Computed values

Formula  Case  Method  Result
[CrCl₂(OH)₃(H₂O)]2- (solvent: water)  quartet state, octahedral geometry  ωB97M-V/SMD//B3LYP-D4 with no outer waters  lowest Cr–Cl Wiberg bond index 0.34; max. WBI(Cr–Cl) 0.36; minimum chromium–hydroxide Wiberg bond index 0.53; WBI_max(Cr–OH) 0.57; Wiberg bond index (WBI) of the Cr–water bond 0.20
[CrCl₂(OH)(H₂O)₃] dissolved in water  quartet state, octahedral geometry  ωB97M-V/SMD//B3LYP-D4 with no outer waters  lowest Cr–Cl Wiberg bond index 0.49; max. WBI(Cr–Cl) 0.50; Cr-OH bond order (Wiberg) 0.67; lowest Cr–O(H2O) WBI 0.24; maximum Cr–OH₂ Wiberg bond index 0.31
aqueous-phase [CrCl₃(OH)(H₂O)₂]−  quartet state, octahedral geometry  ωB97M-V/SMD//B3LYP-D4 with no outer waters  lowest Cr–Cl Wiberg bond index 0.46; max. WBI(Cr–Cl) 0.55; Cr-OH bond order (Wiberg) 0.65; lowest Cr–O(H2O) WBI 0.22; maximum Cr–OH₂ Wiberg bond index 0.25